First-principles data

The (010) surface of Li2TaNbO6 (Amm2) (13.1 Å film) was studied in PBE, where its ionization energy equals 7.76 eV.

A (10-10) slab of boron nitride (BN) (≈9 Å thick, B → In substitution at the outermost B sites) was studied in PBE0@PBE (remark: doubtful: the step to a band edge, which was taken from another method's bands, may not hold here), where its ionization energy equals 5.14 eV.

Within rev-vdW-DF2, a 2D sheet of BiSbSe₃ (No. 160) (1 monolayer) is found to have an ionization energy of 5.85 eV.

Within HSEsol, a MgZn₄O₅(100) slab (No. 12) (13.0 Å thick layer) is found to have an ionization energy of 5.58 eV.

a hexagonal gallium(III) phosphide(11-20) slab (5.7 Å thick layer) was studied in PBEsol, where its ionization energy equals 5.68 eV. When GaP (F-43m) is measured, the ionisation energy is 6.01 eV.

an In₂Ga₃PAs₄(11-20) slab (No. 160) (8.2 Å thick layer) was studied in HSE06+D3(BJ), where its ionization energy equals 5.41 eV.

a Zn₂SeTe(11-20) slab (No. 156) (8.4 Å thick layer) was studied in HSE06@PBE, where its ionization energy equals 6.07 eV.

A sheet of WMoS3Se (Cm) (1 layer) was studied in PBE+rVV10L (remark: doubtful), where its ionization energy equals 5.89 eV.

Within PBEsol, the (100) surface of HfMoO5 (Pmn21) (5.7 Å film) is found to have an ionization energy of 6.87 eV.

Within PBE, the (11-20) surface of In5PAs2Sb2 (R3m) (8.9 Å film) is found to have an ionization energy of 4.81 eV.

a Li₃Al₂GaO₆(10-10) slab (No. 157) (4.6 Å thick layer) was studied in PBE, where its ionization energy equals 6.01 eV.

a wurtzite magnesium selenide(10-10) slab (3.7 Å thick layer) was studied in PBEsol, where its ionization energy equals 6.21 eV.

A 2D sheet of PbMnCl₂I₂ (No. 10) (2L) was studied in r2SCAN, where its ionization energy equals 6.44 eV.

Within PBE, the (110) surface of mercuric telluride (HgTe) (No. 216) (7.0 Å thick layer) is found to have an ionization energy of 4.98 eV. Experiment gives HgTe (F-43m) an ionisation energy of 5.5 eV (photoelectric threshold).

Within PBEsol, the (001) surface of rock-salt ZnO (Fm-3m) (6.4 Å film) is found to have an ionization energy of 5.14 eV. In experiments on ZnO (P63mc), the ionisation energy is 7.47 eV (valence band maximum relative to vacuum).

Within PBEsol, the (110) surface of tin(IV) sulfide (SnS₂) (No. 122) (7.8 Å thick layer) is found to have an ionization energy of 6.48 eV. As measured, SnS2 (P-3m1) has an ionisation energy of 6.44 eV (single crystal, 300 K, slight surface contamination, possible band bending, XPS).

Within PBEsol+D3(BJ), a sheet of Sn3S5Se (R3) (2 layers) (remark: doubtful) is found to have an ionization energy of 6.58 eV.

a MgZnSe₂(11-20) slab (No. 160) (6.1 Å thick layer) was studied in PBE+D3(BJ), where its ionization energy equals 5.82 eV.

Within PBE, the neutral point defect Br_Cl (site 2 of 2) in a sheet of Zr₄N₄Cl₃Br (periodic cell with 36 atoms) (remark: doubtful) is found to have an ionization energy of 6.55 eV.

Within vdW-DF-cx, a (110) slab of calcium telluride (CaTe) (≈9 Å thick, Ca → Mg substitution at the outermost Ca sites) is found to have an ionization energy of 4.89 eV.

A 2D sheet of Sb₄SSeTe₄ was studied in LDA (remark: doubtful), where its ionization energy equals 5.71 eV.

Within HSE06@PBE, a BaTlSiH(11-20) slab (No. 156) (6.8 Å thick layer) is found to have an ionization energy of 4.00 eV.

Within LDA, a 2D sheet of Hf₂TiSnS₈ (No. 8) (1 monolayer) is found to have an ionization energy of 6.37 eV.

Within r2SCAN, a 2D sheet of Mo₂SSe₂Te (No. 11) (1 monolayer) (remark: doubtful) is found to have an ionization energy of 5.27 eV.